First-principles data

Crystal	Space group	System	Functional	Remark	Result
YZr$_{2}$N$_{3}$	#139	+1% biaxial strain parallel to (001), zero out-of-plane strain	DFT-PBEsol	-	DOS within ~0.2 eV of E$_{F}$ 0.274 states/eV per atom; total energy per atom referenced to zero strain 4.464 meV atom⁻¹; mean biaxial stress (tension positive) 5.559 GPa
ZrTa$_{2}$NbB$_{4}$	#25	-	rev-vdW-DF2	-	computed energy band gap 0.00 eV
K$_{2}$Sn$_{2}$Se$_{5}$O	#1	-	DFT-r2SCAN	-	formation energy per atom -0.84 eV per atom
N$_{2}$H$_{8}$AtCl	#216	pressure: 3 GPa	DFT-PBEsol	-	computed energy band gap 3.91 eV
Ga$_{7}$PSb$_{6}$	#119	-	DFT-r2SCAN	without LO-TO splitting	highest phonon wavenumber at q = 0 (without LO–TO splitting) 315 cm^-1
CuAlCOCl$_{4}$	#2	-	HSE06+D3(BJ)	doubtful: the cell may not be fully relaxed	computed minimum direct band gap 5.536 eV
GeSnSSe	#166	-	DFT-PBEsol	-	volume 22.5 Å³ per atom
InGa2Al3Sb6	P3m1	at 3 GPa	r2SCAN+D3(BJ)+SOC	-	volume 28.3 Å³ per atom
Pb$_{4}$SSe$_{2}$Te	#10	(001) biaxial strain, ε = -1.6%	PET-OMat-S (machine-learned potential)	-	total energy per atom referenced to zero strain 2.615 meV atom⁻¹; mean biaxial stress (tension positive) -0.880 GPa
Li$_{2}$TiN$_{2}$	#164	using the Li$_{2}$HfN$_{2}$ cell parameters	r2SCAN0	-	computed minimum direct band gap 3.319 eV
SrMgIn$_{2}$	#225	-	DFT (LDA)	-	formation energy per atom -0.36 eV per atom
Be$_{2}$Zn$_{3}$STe$_{4}$	#160	-	DFT-PBEsol	-	lowest ω$_{opt}$(Γ) (< 0 if imaginary) 32.48 cm^-1